| compound | space group | method | density of states within about 0.4 eV of the Fermi energy [states/eV per atom] | spin polarization ratio near the Fermi energy [%] | isotropic shear modulus μ (Hill approximation) [GPa] | polycrystalline Young's modulus (Hill) [GPa] | elastic stiffness coefficient c11 [GPa] | elastic stiffness coefficient c12 [GPa] |
|---|---|---|---|---|---|---|---|---|
| Co2NiGa3 | P-3m1 | DFT (PBEsol) | 0.618 | -3.94 | 43.43 | 120.9 | 298.9 | 144.4 |